Calculated properties

When cubic Nb [Im-3m, #229] (sheared along [-1-11] on (112), cell otherwise free to relax) is calculated with RPBE, the τ_true at shear strain γ = 19.2% is 5.92 GPa, the τ_true at shear strain γ = 21% is 5.98 GPa, the τ_true at shear strain γ = 22.8% is 5.80 GPa and the τ_true at shear strain γ = 24.5% is 5.33 GPa.